Computed values

| formula | space group | theory | remark | result |
|---|---|---|---|---|
| Cd6S5Se | P3m1 | GGA-PBEsol | - | hole eff. mass (directional harmonic avg.) 0.333 m₀; Voigt–Reuss–Hill shear modulus 17.15 GPa; VRH Young's modulus 46.95 GPa; elastic tensor component C11 84.14 GPa; elastic tensor component C12 51.17 GPa |
| Zn5S3SeTe | R3m, rhombohedral | optPBE-vdW | doubtful: the gap is so narrow that the bands may be inverted | hole eff. mass (directional harmonic avg.) 0.266 m₀ |
| scandium niobate | C2/c, monoclinic | rev-vdW-DF2 | doubtful | hole eff. mass (directional harmonic avg.) 2.401 m₀ |
| Fr2SbIBr4 | I4mm, tetragonal | MS0 | doubtful | hole eff. mass (directional harmonic avg.) 2.824 m₀ |
| Rb5AgO2Te | P4/mmm, tetragonal | r²SCAN | doubtful | hole eff. mass (directional harmonic avg.) 2.131 m₀ |
| Na2YInO4 | P2/m, monoclinic | GGA-PBEsol | doubtful | hole eff. mass (directional harmonic avg.) 1.771 m₀ |
| Mg2SiGeP3Bi | P1, triclinic | r²SCAN | - | hole eff. mass (directional harmonic avg.) 0.282 m₀; largest normal-mode wavenumber at the simulation cell's Brillouin-zone center 451.1 cm-1; enthalpy of mixing ΔH_mix from the C2 end members Mg2Si2P3Bi and Mg2Ge2P3Bi -0.949 meV/atom |
| Sr2Ga2Al2TeS7 | Cm, monoclinic | GGA-PBEsol | doubtful | hole eff. mass (directional harmonic avg.) 0.837 m₀ |
| Sr2YAgSe4 | P2/m | LDA | - | hole eff. mass (directional harmonic avg.) 0.424 m₀ |
| Cd3ZnS3Te | R3m, rhombohedral | r2SCAN+rVV10 | - | hole eff. mass (directional harmonic avg.) 0.322 m₀ |
| CuAgB2S4 | I-4, tetragonal | GGA-PBEsol | - | hole eff. mass (directional harmonic avg.) 0.742 m₀; Voigt–Reuss–Hill shear modulus 46.43 GPa; VRH Young's modulus 122.8 GPa; largest normal-mode wavenumber at the simulation cell's Brillouin-zone center 648.9 cm-1; enthalpy of mixing ΔH_mix from the I-42d end members CuBS2 and AgBS2 27.46 meV/atom; Poisson's ratio (Voigt–Reuss–Hill average) 0.323 |
| Pb2AlNbO6 | Fm-3m, cubic | SOGGA | - | hole eff. mass (directional harmonic avg.) 0.411 m₀; Voigt–Reuss–Hill shear modulus 97.09 GPa; VRH Young's modulus 248.5 GPa; elastic tensor component C11 298.1 GPa; elastic tensor component C12 132.7 GPa |